Simulation summary

formula, case, theory, remark, result
5-layer stack of WSe2 in AbA BcB CaC BcB CbC stacking, "sites lettered from the bottom, anions in capitals", optB86b-vdW, not checked against measurements, "interlayer gap d between layers 1 and 2 from the bottom, measured between facing atomic planes 3.197 angstrom; interlayer gap d between layers 2 and 3 from the bottom, measured between facing atomic planes 3.197 angstrom; interlayer gap d between layers 3 and 4 from the bottom, measured between facing atomic planes 3.198 angstrom; interlayer gap d between layers 4 and 5 from the bottom, measured between facing atomic planes 3.188 angstrom"
5-layer stack of MoS2 in AbA CaC AbA BcB CbC stacking, "sites lettered from the bottom, anions in capitals", optB86b-vdW, not checked against measurements, "interlayer gap d between layers 1 and 2 from the bottom, measured between facing atomic planes 3.037 angstrom; interlayer gap d between layers 2 and 3 from the bottom, measured between facing atomic planes 3.036 angstrom; interlayer gap d between layers 3 and 4 from the bottom, measured between facing atomic planes 3.035 angstrom; interlayer gap d between layers 4 and 5 from the bottom, measured between facing atomic planes 3.059 angstrom"
4-layer stack of BN in Ab Bc Ab Ba stacking, "sites lettered from the bottom, anions in capitals", optB86b-vdW, not checked against measurements, "interlayer gap d between layers 1 and 2 from the bottom, measured between facing atomic planes 3.258 angstrom; interlayer gap d between layers 2 and 3 from the bottom, measured between facing atomic planes 3.247 angstrom; interlayer gap d between layers 3 and 4 from the bottom, measured between facing atomic planes 3.271 angstrom"
a 4-layer stack of WS2 in AbA CaC AbA BcB stacking, "sites lettered from the bottom, anions in capitals", LDA, not checked against measurements, "interlayer gap d between layers 1 and 2 from the bottom, measured between facing atomic planes 2.938 angstrom; interlayer gap d between layers 2 and 3 from the bottom, measured between facing atomic planes 2.941 angstrom; interlayer gap d between layers 3 and 4 from the bottom, measured between facing atomic planes 2.936 angstrom"